formula  symmetry  case  theory  remark  result  experiment
tetragonal Ag1 Al1 O4 Si1  I-4, tetragonal  -  PBEsol  -  calculated direct band gap 1.675 eV  -
monoclinic ordered Ba0.5Ca0.5TiO3  Cm, monoclinic  -  PBEsol  doubtful: it relaxed to a cell whose proportions differ from the given one's by over 8%  calculated direct band gap 2.452 eV  -
orthorhombic As1 Ca1 Mg1 P1 Sr1  Cmc21, orthorhombic  biaxial ε∥ = +2.4%, (100) plane  DD-PBE0  -  calculated direct band gap 1.932 eV  -
orthorhombic cadmium aluminate  Imma, orthorhombic  -  HSE06  -  calculated direct band gap 3.884 eV; shear modulus (VRH average) 91.83 GPa; Hill-averaged Young's modulus 238.5 GPa; ν (Hill average) 0.299; longitudinal sound velocity vl (polycrystalline) 7.850 km s⁻¹; polycrystalline shear wave velocity 4.204 km s⁻¹  -
chalcopyrite ZnGeAs2  I-42d  -  PBEsol0  -  calculated direct band gap 1.472 eV  band gap = 1.15 eV (chalcopyrite, at Γ)
monoclinic Lu1 Se4 Ta1  P2/c, monoclinic  -  HSE12s  -  calculated direct band gap 1.206 eV  -
monoclinic Al1 Cl6 La1  C2, monoclinic  at the lattice parameters of YAlCl6  HSE06+D3  -  calculated direct band gap 5.926 eV  -
rhombohedral Ca1 La2 O6 Sn1  R-3, rhombohedral  -  evGW0@r²SCAN  -  calculated direct band gap 7.021 eV  -
monoclinic Bi4 Pb1 S7  Cm, monoclinic  -  rev-vdW-DF2  -  calculated direct band gap 0.773 eV  -
MgHg3S4  R3m  +0.8% biaxial strain in the (0001) plane  HSE06  -  calculated direct band gap 0.928 eV; strain energy 1.033 meV atom⁻¹; average in-plane stress (tensile positive) 0.823 GPa  -
tetragonal As1 Ba1 Cd1 F1  P4/nmm, tetragonal  under uniaxial strain of -0.75% in the [001] direction  GW (G₀W₀@HSE06)  -  calculated direct band gap 1.910 eV  -
ScIn3C3  P63/mmc  -  HSE06  -  calculated direct band gap 1.113 eV  -